DFT results

crystal, case, theory, remark, electric quadrupole coupling constant C_Q of the O-17 nucleus [MHz], asymmetry parameter η of the electric field gradient tensor
amorphous InGaZnO4 with a low mass density of 5.53 g cm⁻³, "O atom (of a hydroxyl; neighbours Zn at 2.05 Å (which has 4 O), In at 2.12 Å (5 O); H at 0.967 Å; 0.97 Å from the defect) at interstitial H (charge +1; as a hydroxyl; nearest metals In at 2.5 Å, Zn at 2.6 Å, Zn at 2.8 Å, Ga at 2.9 Å and Zn at 3.2 Å)", LAK on r2SCAN geometries, such values missed their lab check; a learned potential made the glass, -6.50, 0.45